First-principles data

GGA-PBEsol gives Sn hopping along the Ir/TiN coincidence interface (Ir(111) ∥ TiN(111), Ti-terminated) (matched at 16:13 surface cells, rotated by 13.9°, TiN strained by 0.8% and 0.8%) (remark: the same calculation in r2SCAN missed its lab check; an idealized interface; metastable, as the host can rebuild around the defect) an energy of the Sn_Ir–V_Ir pair relative to the most stable Sn state there of 1.03 eV.